First-principles data

ScHfWO6 [P42nm]
functional: r2SCAN+U
largest sphere-integrated spin magnetisation: 0.45 μ_B
energy by which the best altermagnetic configuration is favored over the best non-altermagnetic one: -2.9 meV per magnetic atom

CaCo3 [R-3m]
functional: r²SCAN
ρλ along the worst axis: 27.1 ×10⁻¹⁶ Ω m²
spin polarization P of the electric current: 57 %

Zn4P6N12S [I-43m]
functional: r²SCAN
ΔHf: -0.69 eV per atom

KCuSnCl6 [P-31c]
functional: r2SCAN+rVV10
V/N: 26.9 A^3/atom

K2AgCuF6 [Fm-3m]
functional: r2SCAN+U
distance between the nearest copper and fluorine atoms: 1.93 angstrom
distance between the nearest silver and fluorine atoms: 2.26 angstrom
distance between the nearest potassium and fluorine atoms: 2.96 angstrom

SrYPd2Ga2 [P-3m1]
functional: r²SCAN
calculated band-gap energy: 0.00 eV

Bi2AsS2 [C2/m]
functional: r2SCAN+rVV10
elastic modulus c11: 75.3 GPa
elastic modulus c12: 13.6 GPa
elastic modulus c13: 16.5 GPa
elastic modulus c22: 96.4 GPa
elastic modulus c23: 35.3 GPa
elastic modulus c33: 53.5 GPa

Rb2RuTe3O12 [R-3m]
functional: r²SCAN
V/N: 14.4 A^3/atom